DFT results

AgCu₇O₄ (space group C2/m), neutral Ag antisite on the Cu site (Ag(Cu)) (site 4 of 4), supercell size: 36 atoms, reference: pure elements / PET-OMat-S (machine-learned potential) / formation energy 0.59 eV
KBr (space group Pm-3m), neutral H interstitial, 32-atom cell, K-rich / GGA-PBEsol / formation energy 2.40 eV
O₆PbSrTi₂ (space group Pmm2), neutral native O interstitial (Oᵢ), supercell size: 30 atoms, reference: pure elements / SCAN (remark: doubtful: it includes the strain energy of another functional's geometry) / formation energy 0.92 eV
ordered Ge₀.₈₁₂₅Si₀.₁₈₇₅ (space group Cm), neutral Si vacancy defect (Vac(Si)) (site 1 of 2), Ge-rich case, periodic cell with 32 atoms / optB88-vdW (remark: doubtful: it includes the strain energy of another functional's geometry) / formation energy 1.71 eV
SnGe2S3 (space group P3m1), neutral Ge vacancy (site 1 of 2), 24-atom cell, from the pure elements / PET-OMAD-S (machine-learned potential) / formation energy 0.31 eV
AsGa, neutral As vacancy defect (Vac(As)), Ga-rich case, periodic cell with 32 atoms / WC / formation energy 2.66 eV
HgMgS₅Zn₃ (space group Cm), neutral S vacancy defect (Vac(S)) (next to 4 Zn), supercell size: 30 atoms, reference: pure elements / SevenNet-l3i5 (machine-learned potential) / formation energy 3.73 eV
CuNaSe (space group P4/nmm), neutral Xe interstitial (Xeᵢ), supercell size: 24 atoms, reference: pure elements / WC (remark: doubtful: it includes the strain energy of another functional's geometry) / formation energy 5.07 eV
Hf3Cu4Ge2 (space group P-62m), neutral Cu vacancy (9-fold site), 27-atom cell, from the pure elements / LDA / formation energy 1.15 eV
AlB₄GaN₆ (space group Cm), neutral N vacancy defect (Vac(N)) (site 6 of 6), supercell size: 36 atoms, reference: pure elements / GGA-PBE (remark: doubtful) / formation energy 4.72 eV
TaSnS4 (space group P-3m1), neutral Sn vacancy, 24-atom cell, from the pure elements / PBE+D3(BJ) / formation energy 5.14 eV
Bi₃SeTe₂ (space group P3m1), neutral Bi vacancy defect (Vac(Bi)) (site 3 of 6), supercell size: 36 atoms, reference: pure elements / MACE-MPA-0+D3(BJ) (machine-learned potential) / formation energy 1.42 eV